Calculated properties

## O3 adsorbed on bare Pd(111), coverage 0.95 per nm², reacted: split into O2 (on Pd) and O (on Pd), 1 O-O bond opened
vdW-DF2 results
remark: the same calculation in r2SCAN+rVV10 missed its lab check; other products may be lower
reactive adsorption energy E_ads vs. gas-phase adsorbate (more negative = stronger binding): -3.59 eV

## Si(100)-(2×1) with one OH and one H on each dimer (OH all on the same side of the row) and adsorbed SF4, coverage 0.85 per nm², reacted: split into SF2 (unbound) and 2 × F (on Si), 2 S-F bonds opened
r2SCAN+rVV10 results
remark: not checked against measurements; other products may be lower
reactive adsorption energy E_ads vs. gas-phase adsorbate (more negative = stronger binding): -2.28 eV

## NO on clean Ta(110), coverage 0.81 per nm², reacted: split into N (on Ta) and O (on Ta), 1 N-O bond opened
rev-vdW-DF2 results
remark: the same calculation in r2SCAN+rVV10 missed its lab check; other products may be lower
reactive adsorption energy E_ads vs. gas-phase adsorbate (more negative = stronger binding): -9.16 eV

## F2 adsorbed on bare anatase TiO2(101), coverage 0.86 per nm², reacted: split into 2 × F (on Ti), 1 F-F bond opened
rev-vdW-DF2//r2SCAN+rVV10 results
remark: not checked against measurements; other products may be lower
reactive adsorption energy E_ads vs. gas-phase adsorbate (more negative = stronger binding): -3.28 eV

## SiMe3Cl adsorbed on bare monoclinic HfO2(-111), coverage 0.76 per nm², reacted: split into SiC3H9 (on O) and Cl (on Hf), 1 Si-Cl bond opened
HSE06-D3//r2SCAN+rVV10 results
remark: not checked against measurements; other products may be lower
reactive adsorption energy E_ads vs. gas-phase adsorbate (more negative = stronger binding): -2.70 eV

## SF6 adsorbed at the bare (110) facet of InP, coverage 0.68 per nm², reacted: split into SF3 (unbound), 2 × F (on In) and F (on P), 3 S-F bonds opened
ωB97M-V//r2SCAN+rVV10 results
remark: the same calculation in r2SCAN+rVV10 missed its lab check; other products may be lower
reactive adsorption energy E_ads vs. gas-phase adsorbate (more negative = stronger binding): -2.75 eV

## WF6 precursor or reactant on a dried a-SiO2 film surface with strained, exposed Si and 1.4 free OH/nm², coverage 0.69 per nm², reacted: split into WF5 (on O) and F (on Si), 1 W-F bond opened
ωB97M-V//r2SCAN+rVV10 results
remark: the same calculation in r2SCAN+rVV10 missed its lab check; one small patch, and a learned potential made the glass; the surface is metastable, as it has a lower form; other products may be lower
reactive adsorption energy E_ads vs. gas-phase adsorbate (more negative = stronger binding): -3.52 eV

## AsH3 on the bare p(2×2)-reconstructed Ge(100) surface with buckled dimers, coverage 0.78 per nm², reacted: split into AsH2 (on Ge) and H (on Ge), 1 As-H bond opened
RPBE-D3//r2SCAN+rVV10 results
remark: the same calculation in r2SCAN+rVV10 missed its lab check; other products may be lower
reactive adsorption energy E_ads vs. gas-phase adsorbate (more negative = stronger binding): -1.18 eV

## hydroxylated wurtzite ZnO(0001) (5.6 bridging OH per nm²) with adsorbed CF2, coverage 0.92 per nm², reacted: split into CF (on O and Zn) and F (on Zn), 1 C-F bond opened
rev-vdW-DF2//r2SCAN+rVV10 results
remark: not checked against measurements; the slab has an unscreened polarization field; other products may be lower
reactive adsorption energy E_ads vs. gas-phase adsorbate (more negative = stronger binding): -3.62 eV

## hydroxylated α-Al2O3(1-102) with 4.1 terminal OH and 4.1 bridging OH per nm², with HF adsorbed, coverage 0.82 per nm², reacted: split into F (on Al) and H (on O), 1 F-H bond opened
RPBE-D3//r2SCAN+rVV10 results
remark: not checked against measurements
reactive adsorption energy E_ads vs. gas-phase adsorbate (more negative = stronger binding): -2.21 eV

## MoO2Cl2 adsorbed on bare β-Ga2O3(010), coverage 0.73 per nm², reacted: split into MoO2Cl (on Ga and O) and Cl (on Ga), 1 Mo-Cl bond opened
r2SCAN+rVV10 results
remark: not checked against measurements; the surface is metastable, as it has a lower form; other products may be lower
reactive adsorption energy E_ads vs. gas-phase adsorbate (more negative = stronger binding): -4.30 eV

## (benzene)(1,3-cyclohexadiene)ruthenium adsorbed on bare Ru(0001), coverage 0.99 per nm², reacted: split into RuC12H13 (on Ru) and H (on Ru), 2 Ru-C and 1 C-H bonds opened
rev-vdW-DF2 results
remark: the same calculation in r2SCAN+rVV10 missed its lab check; other products may be lower
reactive adsorption energy E_ads vs. gas-phase adsorbate (more negative = stronger binding): -2.70 eV

## HexSH adsorbed on hydroxylated monoclinic ZrO2(-111), with 4.5 bridging OH per nm², coverage 0.75 per nm², reacted: split into C6H13S (on Zr) and H (on O), 1 S-H bond opened
HSE06-D3//r2SCAN+rVV10 results
remark: not checked against measurements; other products may be lower
reactive adsorption energy E_ads vs. gas-phase adsorbate (more negative = stronger binding): -1.63 eV

## XeF2 adsorbed on bare W(110), coverage 0.88 per nm², reacted: split into Xe (on W) and 2 × F (on W), 2 Xe-F bonds opened
r2SCAN+rVV10 results
remark: this method missed its lab check
reactive adsorption energy E_ads vs. gas-phase adsorbate (more negative = stronger binding): -7.20 eV

## AlCl3 on clean Ni(111), coverage 1.20 per nm², reacted: split into AlCl2 (on Ni) and Cl (on Ni), 1 Al-Cl bond opened
rev-vdW-DF2 results
remark: the same calculation in r2SCAN+rVV10 missed its lab check; counts from the monomer, though the vapour can be largely dimers; other products may be lower
reactive adsorption energy E_ads vs. gas-phase adsorbate (more negative = stronger binding): -2.05 eV

## N2O on clean Ta-terminated θ-TaN(0001), coverage 1.12 per nm², reacted: split into N2 (on Ta) and O (on Ta), 1 N-O bond opened
r2SCAN+rVV10 results
remark: this method missed its lab check; the surface is metastable, as it has a lower form; other products may be lower
reactive adsorption energy E_ads vs. gas-phase adsorbate (more negative = stronger binding): -9.17 eV

## SF6 on clean Mo(110), coverage 0.89 per nm², reacted: split into S (on Mo) and 6 × F (on Mo), 6 S-F bonds opened
vdW-DF2 results
remark: the same calculation in r2SCAN+rVV10 missed its lab check; other products may be lower
reactive adsorption energy E_ads vs. gas-phase adsorbate (more negative = stronger binding): -16.58 eV

## SiH(NMe2)3 adsorbed on TiN(111), with a full layer of O in the places of the next N, coverage 1.08 per nm², reacted: its Si on 1 O, rearranged, and in the adsorbate 1 Si-H bond opened and 1 N-H bond formed
rev-vdW-DF2 results
remark: not checked against measurements; an idealized termination; other products may be lower
reactive adsorption energy E_ads vs. gas-phase adsorbate (more negative = stronger binding): -1.91 eV

## HBr adsorbed on bare GaN(10-10), coverage 1.01 per nm², reacted: split into Br (on Ga) and H (on N), 1 Br-H bond opened
r2SCAN+rVV10 results
remark: not checked against measurements; other products may be lower
reactive adsorption energy E_ads vs. gas-phase adsorbate (more negative = stronger binding): -3.30 eV

## BBr3 on clean Cu(111), coverage 1.14 per nm², reacted: split into BBr2 (on Cu) and Br (on Cu), 1 B-Br bond opened
rev-vdW-DF2 results
remark: the same calculation in r2SCAN+rVV10 missed its lab check; other products may be lower
reactive adsorption energy E_ads vs. gas-phase adsorbate (more negative = stronger binding): -1.40 eV

## TaCl5/CoSi2(111) adsorption system, bare substrate with Si-Co-Si trilayer termination, coverage 0.91 per nm², reacted: split into TaCl3 (on Co and Si), Cl (on Si) and Cl (on Co and Si), 2 Ta-Cl bonds opened
r2SCAN+rVV10 results
remark: not checked against measurements; other products may be lower
reactive adsorption energy E_ads vs. gas-phase adsorbate (more negative = stronger binding): -1.91 eV

## SiH3(NMe2) adsorbed on bare Cu2O(111), coverage 0.81 per nm², reacted: split into SiC2H8N (on Cu and O) and H (on Cu), 1 Si-H bond opened
r2SCAN+rVV10 results
remark: not checked against measurements; other products may be lower
reactive adsorption energy E_ads vs. gas-phase adsorbate (more negative = stronger binding): -2.84 eV

## W(CO)6/a-Si3N4 (4.3 NH2 nm⁻², 4.3 NH nm⁻²), coverage 0.86 per nm², reacted: 1 of its C on 1 N, 1 of its O on 1 Si, inserted into a surface bond, and in the surface 1 Si-N bond opened
ωB97M-V//r2SCAN+rVV10 results
remark: not checked against measurements; one small patch, and a learned potential made the glass; the surface is metastable, as it has a lower form; other products may be lower
reactive adsorption energy E_ads vs. gas-phase adsorbate (more negative = stronger binding): -0.99 eV